First-principles data

With PBEsol+D3, we obtain for ordered Mg0.25Cd0.75S0.5Se0.5 in #156 a c13 of 50.76 GPa, a c33 of 93.46 GPa, a c44 of 10.44 GPa, a νH of 0.406, a longitudinal wave velocity of the polycrystalline aggregate of 4.108 km/s and a speed of sound (shear waves, polycrystal) of 1.631 km/s.
Calculations on Pt2LiS3 in #166 with PBEsol yield a c13 of 28.48 GPa, a c33 of 53.60 GPa, a c44 of 4.13 GPa and a νH of 0.366.
With PBE, we obtain for AlGa2LuO6 in #146 a c13 of 92.18 GPa, a c33 of 253.8 GPa, a c44 of 68.78 GPa, a νH of 0.305, a longitudinal wave velocity of the polycrystalline aggregate of 6.318 km/s and a speed of sound (shear waves, polycrystal) of 3.348 km/s.
Calculations on wurtzite AlAs in P63mc (on the lattice of GaAs) with PBEsol yield a c13 of 39.52 GPa, a c33 of 151.5 GPa, a c44 of 30.65 GPa, a longitudinal wave velocity of the polycrystalline aggregate of 5.822 km/s, a speed of sound (shear waves, polycrystal) of 3.191 km/s and an elastic Debye temperature θD of 374.3 K. In the lab, unstrained AlAs (F-43m) shows a longitudinal speed of sound of 5.7 km/s (approximate, derived from GaAs/AlAs superlattice line frequencies with elastic model, along growth axis, Raman folded acoustic phonons). In the lab, unstrained AlAs (cubic, F-43m) shows a Debye temperature of 417 K (300 K).
Calculations on SnSF2 in #123 with AM05 yield a c13 of -3.11 GPa, a c33 of 140.3 GPa, a c44 of 14.26 GPa, a νH of 0.267, a longitudinal wave velocity of the polycrystalline aggregate of 4.979 km/s and a speed of sound (shear waves, polycrystal) of 2.807 km/s.
Calculations on Bi2Sr2Se5 in #164 with rev-vdW-DF2 yield a c13 of 25.74 GPa, a c33 of 50.99 GPa, a c44 of 29.41 GPa and a νH of 0.245.
With GFN1-xTB (tight binding), we obtain for ordered Sn0.5Ge0.5Si2N4 in #160 a c13 of 106.0 GPa, a c33 of 449.6 GPa and a c44 of 160.5 GPa.
Calculations on ordered AlP0.5As0.5 in #160 with PBEsol yield a c13 of 39.17 GPa, a c33 of 148.9 GPa, a c44 of 37.16 GPa, a νH of 0.265, a Vickers hardness HV from an empirical formula of 6.366 GPa and a longitudinal wave velocity of the polycrystalline aggregate of 6.621 km/s.
With GFN1-xTB (tight binding), we obtain for SnSi5C6 in #156 a c13 of 82.61 GPa, a c33 of 424.7 GPa and a c44 of 96.79 GPa.
With optB88-vdW, we obtain for ordered Si0.5Sn0.5 in #166 a c13 of 26.95 GPa, a c33 of 101.6 GPa, a c44 of 27.03 GPa, a νH of 0.273, a Vickers hardness HV from an empirical formula of 3.737 GPa and a longitudinal wave velocity of the polycrystalline aggregate of 4.288 km/s.
Calculations on AlYN2 in #123 with SCAN yield a c13 of 104.9 GPa, a c33 of 354.7 GPa and a c44 of 157.8 GPa.
Calculations on Al2GaYN4 in #111 with PBEsol yield a c13 of 140.1 GPa, a c33 of 221.7 GPa, a c44 of 74.55 GPa, a νH of 0.341, a longitudinal wave velocity of the polycrystalline aggregate of 7.354 km/s and a speed of sound (shear waves, polycrystal) of 3.611 km/s.
With PBE, we obtain for Cd2Zn2S3Se in P3m1 a c13 of 36.56 GPa, a c33 of 109.6 GPa, a c44 of 18.71 GPa, a νH of 0.328, a longitudinal wave velocity of the polycrystalline aggregate of 4.273 km/s and a speed of sound (shear waves, polycrystal) of 2.162 km/s.
Calculations on TiSi2C3 in #119 with LDA yield a c13 of 147.1 GPa, a c33 of 338.2 GPa and a c44 of 67.52 GPa.
Calculations on AlLuSc2O6 in #146 with PBE yield a c13 of 109.2 GPa, a c33 of 253.3 GPa, a c44 of 83.36 GPa, a νH of 0.301, a longitudinal wave velocity of the polycrystalline aggregate of 7.170 km/s and a speed of sound (shear waves, polycrystal) of 3.827 km/s.
With r2SCAN+rVV10, we obtain for HfSSe in #156 a c13 of 8.68 GPa, a c33 of 36.60 GPa, a c44 of 10.54 GPa and a νH of 0.217.